Task: estimate the HSE06 result for Re<sub>Ru</sub> in LiLa<sub>2</sub>RuO<sub>6</sub> (C2/m) (1 out of 4) (remark: not the ground state).
Answer: calculated widest gap near the Fermi level 0.541 eV, net spin moment of the cell 7 μB and largest spin moment on one atom 1.821 μB

Task: estimate the PBEsol result for Mg2PdSn2 (I41/amd) (remark: without LO-TO splitting).
Answer: top optical phonon 263 cm⁻¹

Q: What does PBEsol give for V<sub>Al</sub>[0] (site 5 of 6) in ScGaAl<sub>6</sub>N<sub>8</sub> (Pm) (32-atom supercell, referenced to the pure elements)?
A: The defect formation energy is 9.39 eV.

Q: What does SCAN+rVV10 give for Al<sub>Ga</sub> in Ba<sub>2</sub>GaSn<sub>6</sub> (Fm-3m) (1 out of 4) (remark: doubtful: it includes the strain energy of another functional's geometry)?
A: The substitution energy is 0.16 eV.

Q: What does r²SCAN+SOC give for As<sub>P</sub> (6-fold site) in LaCo<sub>5</sub>P<sub>3</sub> (Cmcm) (1 out of 12)?
A: The density of states within about 0.4 eV of the Fermi level is 0.664 states/eV per atom.

Task: estimate the LDA result for Pt<sub>Au</sub> in Nb<sub>3</sub>Au<sub>2</sub> (I4/mmm) (1 out of 10).
Answer: density of states within about 0.4 eV of the Fermi level 0.703 states/eV per atom

Q: What does HSE06 give for Cd<sub>i</sub>[0] in Mg<sub>2</sub>Cd<sub>2</sub>Se<sub>3</sub>Te (Cm) (32-atom supercell, referenced to the pure elements)?
A: The defect formation energy is 2.51 eV.

Q: What does MGGAC give for the (100) surface of Rb2AuCuTe2 (C2/m) (8.0 Å film)?
A: The electron affinity is 1.82 eV.

Task: estimate the PBEsol result for the (110) surface of V8Au (I4/mmm) (18.8 Å film).
Answer: surface energy 3.28 J/m²

Q: What does r2SCAN give for Al<sub>2</sub>Cu (P2<sub>1</sub>/m)?
A: The calculated band gap is 0.00 eV.
In experiments on Al2Cu (Al2Cu type, I4/mcm), the band gap is 0 eV (a metal, no gap).

Task: estimate the rSCAN result for TiRuBi2O8 (Amm2).
Answer: density of states within about 0.4 eV of the Fermi level 0.375 states/eV per atom

Task: estimate the r2SCAN result for a (10-10) film of ScPtSn (thickness ≈ 8 Å).
Answer: density of states within about 0.2 eV of the Fermi level 0.780 states/eV per atom

Task: estimate the HSE06 result for the (11-20) surface of KZnP (P63/mmc) (4.0 Å film).
Answer: calculated band gap 1.90 eV

Q: What does N12 give for Al<sub>Ge</sub> in Hf<sub>5</sub>Ge<sub>3</sub> (P6<sub>3</sub>/mcm) (1 out of 12)?
A: The density of states within about 0.4 eV of the Fermi level is 0.511 states/eV per atom.

Task: estimate the r2SCAN result for Au<sub>In</sub> in chalcopyrite AgInS<sub>2</sub> (I-42d) (1 out of 8).
Answer: substitution energy 3.20 eV

Task: estimate the r²SCAN+D3(BJ) result for a neutral H interstitial in Ba2TlNbO6 (R-3) (30-atom cell, from the pure elements).
Answer: defect formation energy 0.98 eV